At the MACE-MPA-0 (machine-learned potential) level, Ga₇NP₆ (R3m, no. 160) (remark: without LO-TO splitting) shows a highest Γ-point phonon frequency of 531 cm⁻¹.

At the r²SCAN level, ZrIrAs (P4̄3m, no. 215) shows an electronic DOS in a window of about ±0.4 eV centered on the Fermi energy of 0.517 states/eV per atom and a total energy with respect to the F4̄3m-ordered phase of 438.4 meV atom⁻¹.

At the r²SCAN level, ordered Cd₀.₈Hg₀.₂O (I4/m, no. 87) shows a formation enthalpy of -1.06 eV atom⁻¹.

According to r²SCAN, TaTi₃C₂Al₂ (Pmm2, no. 25) (constrained to the TaTi₃C₂Si₂ lattice) has an average distance from each atom to its closest neighbor of 2.284 angstrom and a mean bond length between the Al site and its 10 nearest neighbours of 2.818 angstrom.

According to HSE, Hg₃Sn₂Se₂Te₃ (C2/m, no. 12) has a calculated VBM–CBM gap of 0.00 eV.

According to PET-OMAD-S (machine-learned potential), ordered Sc₄Al₀.₅In₀.₅BiN₂ (Imm2, no. 44) (ε_biax = +3% in the (001) plane, all other strains zero) has an energy relative to the unstrained structure of 21.00 meV atom⁻¹ and a mean in-plane stress σ_∥ (positive = tensile) of 6.208 GPa.

At the SevenNet-l3i5 (machine-learned potential) level, CaBiSe₂F (P4/nmm, no. 129) shows a single-crystal elastic constant C44 of 8.82 GPa, a Poisson's ratio (Voigt–Reuss–Hill average) of 0.332, a longitudinal sound velocity v_l (polycrystalline) of 3.448 km s⁻¹, a transverse elastic wave velocity in the polycrystal of 1.728 km s⁻¹ and a Debye characteristic temperature from elastic data of 199.0 K.

At the HSE level, IrMn (P4/mmm, no. 123) ([110], [001] shear strain component = +1.2%) shows a calculated VBM–CBM gap of 0.00 eV.

According to EV93, BeMn₃Te₄ (P4̄m2, no. 115) (remark: not the ground state) has a largest local spin magnetic moment μ_spin of 4.378 Bohr magnetons.

According to GGA-PBEsol, ordered Cs₀.₅Rb₀.₅VN₂ (F4̄3m, no. 216) (ε_biax = -3.6% in the (001) plane, all other strains zero) has a calculated VBM–CBM gap of 0.63 eV.

At the r²SCAN level, ZrAu₆Al (P4/mmm, no. 123) shows a formation enthalpy of -0.24 eV atom⁻¹.

At the PBEsol+SOC level, LiPrS₂ (R3̄m, no. 166) (remark: doubtful: the cells may be in different spin or electronic states, so their differences needn't come from the stated change) shows an electronic DOS in a window of about ±0.2 eV centered on the Fermi energy of 1.640 states/eV per atom.